compound & system & theory & remark & result \\
\hline
H$_2$S on fully dehydroxylated α-quartz SiO$_2$(0001), closed by siloxane bridges & molecular adsorption, coverage 0.70 nm⁻² & CCSD(T)-corrected RPA+rSE//r2SCAN+rVV10 & not checked against measurements & energy of adsorption, negative when adsorption is favorable -0.17 eV \\
NF$_3$ on the Ru(0001) surface covered by one monolayer of H occupying fcc threefold hollows & molecular adsorption, coverage 0.99 nm⁻² & rev-vdW-DF2 & not checked against measurements & energy of adsorption, negative when adsorption is favorable -0.15 eV \\
SiH$_3$Cl adsorption on Ru/Si-terminated CsCl-type RuSi(110) & - & optB88-vdW//rev-vdW-DF2 & the same calculation in rev-vdW-DF2 missed its lab check; some starts fell apart, so it may be short-lived & E$_{ad}$ (negative = bound) -1.50 eV; E$_{form}$ (ref. SiH$_4$(g), HCl(g), H$_2$(g)) -2.28 eV \\
atomic F adsorbed on TiN(111), with a full layer of O in the places of the next N & adsorbate loading of 1.08 per nm² & rev-vdW-DF2 & not checked against measurements; an idealized termination; a bond of the surface opens & energy of adsorption, negative when adsorption is favorable -5.13 eV; adsorption energy E$_{ads}$, with ½ E(F$_2$) as the adsorbate reference -3.95 eV \\
Pt(MeCp)Me3 adsorbed on fluorinated monoclinic ZrO2(-111), with 18.0 F per nm² & molecular adsorption, coverage 0.75 nm⁻² & HSE06-D3//r2SCAN+rVV10 & not checked against measurements; the surface is metastable, as it has a lower form; a bond of the surface opens & energy of adsorption, negative when adsorption is favorable -0.96 eV \\
atomic Cl adsorbed on a free sheet of graphene & adsorbate loading of 0.77 per nm² & rev-vdW-DF2//r2SCAN+rVV10 & not checked against measurements & energy of adsorption, negative when adsorption is favorable -0.99 eV; adsorption energy E$_{ads}$, with ½ E(Cl$_2$) as the adsorbate reference 0.42 eV \\
GaMe3 adsorbed on Si(111), with one H on each top Si atom & molecular adsorption, coverage 0.87 nm⁻² & HSE06-D3//r2SCAN+rVV10 & not checked against measurements & energy of adsorption, negative when adsorption is favorable -0.50 eV \\
BCl3 adsorbed on hydroxylated monoclinic HfO2(-111), with 2.3 terminal OH, 2.3 bridging OH and 2.3 H2O per nm² & coverage 0.76 per nm², intact & rev-vdW-DF2//r2SCAN+rVV10 & not checked against measurements; partly dissociated, with a bond stretched by over 18%; a bond of the surface opens & energy of adsorption, negative when adsorption is favorable -1.81 eV \\
MoOCl3 adsorbed on Mo(321) & - & RPBE//rev-vdW-DF2 & the same calculation in rev-vdW-DF2 missed its lab check; some starts fell apart, so it may be short-lived & E$_{ad}$ (negative = bound) -4.37 eV; formation energy relative to Mo(s), HCl(g), H$_2$O(g) and H$_2$(g) -5.01 eV \\
SiF$_3$N(CH$_3$)$_2$ on the Si/Ti-terminated C54 TiSi$_2$(131) surface (a < b < c setting) & - & RPBE//rev-vdW-DF2 & the same calculation in rev-vdW-DF2 missed its lab check & E$_{ad}$ (negative = bound) -0.05 eV; formation energy relative to CH$_4$(g), NH$_3$(g), SiH$_4$(g), HF(g) and H$_2$(g) -1.69 eV \\
O$_3$ on fluorinated β-Ga$_2$O$_3$(010) (2.9 terminal F and 8.7 bridging F per nm²) & molecular adsorption, coverage 0.73 nm⁻² & r2SCAN+rVV10 & not checked against measurements; the surface is metastable, as it has a lower form & energy of adsorption, negative when adsorption is favorable -0.85 eV \\
SiCl4 adsorbed on bare α-Al2O3(0001) & coverage 0.73 per nm², intact & rev-vdW-DF2//r2SCAN+rVV10 & not checked against measurements; at best metastable, as a reacted form is lower in r2SCAN+rVV10 & energy of adsorption, negative when adsorption is favorable -0.61 eV \\